DFT results

formula	space group	theory	result
Sn2AsSe	R-3m	r2SCAN+rVV10	nearest neighbours (Sn–As) 2.86 Å; nearest neighbours (Sn–Se) 2.97 Å
C9H12Cu2N8O3	P-1, #2	r2SCAN+rVV10 shifted to the HSE06 gap	refractive index at long wavelengths 1.70; electronic permittivity 2.88; refractive index at 589 nm 1.72; birefringence at long wavelengths 0.278; birefringence at 589 nm 0.300; Abbe number 36
VHSeS	R3m, #160	r2SCAN+rVV10	formation energy -0.7 eV/atom
Ag2Au3Sn2	P-1	DFT-r2SCAN	interband ε2 (3 eV) 11; interband ε2 (5 eV) 4.7
BaRh2AsP	Cmcm	DFT-r2SCAN	permittivity at 633 nm (ε1) 2.7; permittivity at 633 nm (ε2) 10
C18H10N2S2	Pmn21, #31	r2SCAN+rVV10 shifted to the HSE06 gap	onset of direct absorption at 1 per μm 3.13 eV; calculated onset above band gap 0.08 eV; onset of direct absorption at 10 per μm 3.39 eV; direct absorption at 589 nm 0.00 per μm; efficiency of an ideal solar cell 0.5 μm thick by direct absorption 3.0 %
SrCu2(SeO3)2Cl2	P21, #4	DFT-r2SCAN	bulk modulus 46 GPa
Mg3CrH8	P212121, #19	DFT-HSE06	calculated band gap 3.3 eV